Computed values

crystal & case & theory & remark & result \\
\hline
single gas-phase pair of neutral Tc and W atoms & lowest electronic state found, head-on collision, by centre-of-mass energy & scalar-relativistic LDA & not checked against measurements & distance of closest approach at 300 eV 0.935 Å; distance of closest approach at 1000 eV 0.712 Å; distance of closest approach at 3000 eV 0.525 Å \\
clean NiAl(110) & surface Al atom (bonded to 6 Ni and 4 Al, and to Zn of the adsorbate; level with the adsorbate-free surface's top heavy atom; one of 2 alike) beside intact adsorbed ZnMe2, coverage 1.08 per nm² & PBEsol ΔSCF on r2SCAN+rVV10 geometries & its lab check passed, but had no case like this; at best metastable, as a reacted form is lower & Al 2p3/2 binding energy shift relative to the substrate peak 0.02 eV \\
the aqueous cleavage of the Ge-H bond of Ge(SiH3)F2-H (a cluster model of SiGe) by HF2⁻ & 3 further explicit waters, etchant at 1 mol/L, associative path & LC-ωPBE-D3(BJ)/SMD//B3LYP-D4 & this method missed its lab check; ωB97M-V's barriers for Ge and SiGe are far above those from measured etch rates & free energy of activation ΔG$_{act}$ (25 °C, max. rise from reactants or any prior minimum) 115.3 kJ/mol; base-10 logarithm of the per-bond Eyring rate in s⁻¹ at 25 °C and an etchant concentration of 1 mol L⁻¹ -7.4 \\
bare Si(001)-2×1 surface & reaction N (adatom) + Si (top layer) → N (top layer) + Si (adatom) (an adatom's exchange into the top layer), 2.36 nm² cell & r2SCAN+rVV10 & not checked against measurements; a bare dimer is flat rather than buckled in some state; its electronic state is in doubt & ΔE‡ 1.13 eV; ΔE‡_rev 0.36 eV \\
Pd_2 cluster on α-Al$_{2}$O$_{3}$(0001) hydroxylated with 15.3 bridging OH per nm² & unreacted with the surface & r2SCAN+rVV10 & this method missed its lab check & energy of the heaped or upright form less the flat-lying form 0.19 eV \\
NO(ads) on hex. MoSi$_{2}$(10-11) (Si-term.) & - & rev-vdW-DF2 & some starts fell apart, so it may be short-lived & d$_{min}$(N–Si), adsorbate N to surface Si 1.82 Å; d$_{min}$(O–Si), adsorbate O to surface Si 1.74 Å; d$_{min}$(O–Mo), adsorbate O to surface Mo 2.37 Å; N–O bond length in the adsorbate 1.54 Å \\
a-WO$_{3}$ surface (4.1 OH nm⁻²) representing the native oxide of tungsten & reaction Ru(tmm)(CO)3 → C7H5O3Ru* + H* (by C-H scission; Ru(tmm)(CO)3 = tricarbonyl(trimethylenemethane)ruthenium), 1.46 nm² cell & rev-vdW-DF2//r2SCAN+rVV10 & not checked against measurements; one patch of a glass that a learned potential made & energy of the adsorbed products relative to the separated reactants 0.88 eV \\
hydrogenated silicon-rich silicon nitride (SRN, a-SiN:H, H atomic fraction 13%) represented by Si$_{52}$N$_{56}$H$_{16}$ & reaction Si-H + HF → Si-F + H2 of one molecule with one Si-H bond, at one 1.47 Å bond picked as typical, with the attacked Si bonded to 1 H and 3 N, and the leaving H to 1 Si, at the transition state & r2SCAN+rVV10 & the glass is a bond-switching model & q$_{Bader}$(attacked Si) 3.08 e; atoms-in-molecules (AIM) net charge of the leaving hydrogen -0.53 e; net atomic charge of the molecule's F from Bader analysis -0.79 e; Bader effective charge of the H atom that undergoes transfer 0.49 e \\